Crystal, Space group, System, Method, Remark, Result
monoclinic HfO2, P21/c, "Si on Hf's site next to a vacancy of O, charge -1, spin 1/2, on the O site with 3 Hf at a mean 2.08 Å, about C1 symmetry, nucleus: Si with 2 O at 1.70 to 1.74 Å and 1 Hf at 2.75 Å, part of the defect and with the most spin", HSE06, the isotropic part lacks core polarization, isotropic ²⁹Si hyperfine parameter A_iso -792 MHz; anisotropic ²⁹Si hyperfine constant b (A∥ = a + 2b) -63.6 MHz
rutile stannic oxide, -, "F_O–Al_Sn center, ground-state configuration in each charge state", HSEsol, not checked against measurements, "V_rel (q = 0) -6.8 Å3; slope of the defect formation energy versus biaxial strain in the (001) plane (tensile positive) for charge state 0 76 meV/%; slope of defect formation energy vs. axial tensile strain, uniaxial stress in the [100] direction, q = 0 15 meV/%"
HfF4(100), -, "ligand transfer F* + SiCl2(CH3)2 → Cl* + SiFCl(CH3)2, which hands Cl to a top Hf atom (originally bonded to 6 F), cell area 1.52 nm²", rev-vdW-DF2//r2SCAN+rVV10, r2SCAN+rVV10 missed its lab check on barriers, "barrier height measured from the adsorbed state 0.96 eV; transition-state energy vs. reactants at infinite separation 0.23 eV; backward barrier from the adsorbed product state 0.89 eV; effective barrier including desorption, defined as the largest rise from any state to a later state 0.96 eV"
reaction Os(OH)(g) + e⁻ → Os⁺(g) + OH(g) + 2e⁻, -, -, B2GP-PLYP-D3(BJ)//ωB97X-D3(BJ), "not checked against measurements; includes a large, rough spin-orbit shift", thermodynamic energy threshold E_thr at 0 K 12.03 eV
gaseous WBr3⁺, -, "triplet, cation of: tungsten tribromide", PBE0-D3(BJ)//ωB97X-D3(BJ), "the singlet is spin-contaminated, so the true gap may differ much; a ground state's spin is unsure", electronic energy of the singlet state with respect to the triplet state 0.16 eV
gaseous AsHCl2, -, name: dichloroarsine, ωB97M-V without VV10//ωB97X-D3(BJ), -, permanent electric dipole moment 1.98 D
gas-phase reaction CoCp(cod) + NH3 → Co(NH2)(cod) + CpH, -, "cod: 1,5-cyclooctadiene", r2SCAN-D4//PBE0-D3(BJ), not checked against measurements; the saddle lies below the separated products; the products need a change of spin; the barrier from the reactants' complex may be much higher, single-step enthalpy of the transition state relative to separated reactants at 298 K 196.6 kJ/mol
monoclinic Cl2 Ge3 La3, "C2/m, monoclinic", "r2SCAN-relaxed structure, b < c < a", LAK + Boltzmann transport with a constant relaxation time, "the same calculation in r2SCAN missed its lab check on Hall coefficients for a constant mean free path; without dispersion, so weakly bound layers or chains may lie too far apart; the mean Hall coefficient's sign depends on the scattering that is assumed; so anisotropic that a polycrystal's value can lie far from the mean", direction-averaged initial slope dρ_H/dB of the ordinary Hall resistivity at 295 K (negative if electron-like) -4.59 ×10⁻¹⁰ m³/C
an adlayer of CH3 on Rh(111), -, 1.01 nm² cell, r2SCAN+rVV10//rev-vdW-DF2, "at best metastable in rev-vdW-DF2; a forced packing, past saturation; the slab's lower magnetic state isn't used", integral adsorption energy per adsorbate at 12.9 nm⁻² (negative if bound) -1.02 eV
amorphous SiO2 with 4.1 OH per nm², -, "tricarbonyl(cycloheptatriene)molybdenum adsorbed on a full inhibitor layer of bis(dimethylamino)dimethylsilane (bound by SiMe2(NMe2)2 + H* → SiC4H12N* + C2H7N; 2.1 per nm²), 1.45 nm² cell, gas at 10 Pa", transition-state theory on ωB97M-V//r2SCAN+rVV10, not checked against measurements; one patch of a glass that a learned potential made; the slab has a lower form; with estimated vibrations, "common logarithm of the fraction of sites occupied by the intact molecule at equilibrium at 250 °C, disregarding reactions -6.0"
gas-phase reaction Pt(acac)2 → Pt(acac) + acac, -, acac: acetylacetonato, PBE0-D3(BJ), -, "R(Pt-O_LG) in the reactant, LG = leaving group 1.976 Å; total WMBO to the leaving ligand 0.88; Bader fragment charge of the leaving ligand before dissociation -0.51 e; vertical electronic dissociation energy (unrelaxed fragments) 549 kJ/mol"
"freestanding (101)-oriented ZrO2 thin film 8 cation layers thick, cut from the ferroelectric orthorhombic Pca2_1 phase", -, "c as the polar axis, biaxial strain of -3%, OH⁻/H⁺ adsorbed on the positive/negative polar surfaces, 1 each per 35 Å²", HSE06 on r2SCAN+rVV10 geometries, not checked against measurements, "surface energy γ (mean of both faces, relative to the equally strained crystal and free H2O at 0 K) 1.04 J m-2; energy relative to the bulk monoclinic (P21/c) phase without strain and free H2O at 0 K 418.5 meV per cation; bulk energy change from the unstrained monoclinic (P21/c) phase to the parent crystal at the slab's strain 134.9 meV per cation"